| formula | space group | functional | remark | alloy formation enthalpy from the P-3m1 parent compounds Ba3SSe2 and Sr3SSe2 [meV atom⁻¹] |
|---|---|---|---|---|
| Sr3Ba3S2Se4 | #8 | Hartree-Fock | doubtful: it includes the strain energy of another functional's geometry | 23.73 |